- amorphous InGaZnO<sub>4</sub> generated with a cooling rate of 3 K/ps, In atom (bonded to 5 O; 3.41 Å from the defect) at an O vacancy holding two H (charge 0; as two H on metals; the missing O was bonded to 3 Ga; nearest metals Ga at 1.6 Å, Ga at 2.1 Å, Ga at 2.8 Å, Ga at 2.9 Å and Zn at 3.3 Å): LAK on r2SCAN geometries (remark: such values missed their lab check, which had only other elements; a learned potential made the glass; includes a lasting rearrangement of the glass) ¹¹⁵In nuclear quadrupole coupling constant (C_Q) -236 MHz